Computed values

α-Al2O3 (R-3c), Hg on Al's site, charge +2, spin 1/2, about C1 symmetry, nucleus: Al with 6 O at 1.84 to 1.99 Å, 1.87 Å from the atom with the most spin
functional: PBEsol on HSE06 geometries
remark: the isotropic part lacks core polarization
isotropic component of the aluminum-27 hyperfine interaction: -7.61 MHz
b(²⁷Al) = (A_∥ − A_iso)/2: 0.85 MHz

2H-aluminum nitride, pair made of H in an interstitial position and a Zn-for-Al substitution, charge +1, spin 1/2, about Cs symmetry, nucleus: Al with 4 N at 1.88 to 1.90 Å, 4.94 Å from the atom with the most spin, mean of 2 alike
functional: PBEsol on HSE06 geometries
remark: rough, as it's sensitive to the k-mesh; the isotropic part lacks core polarization
isotropic component of the aluminum-27 hyperfine interaction: -3.40 MHz
b(²⁷Al) = (A_∥ − A_iso)/2: 1.82 MHz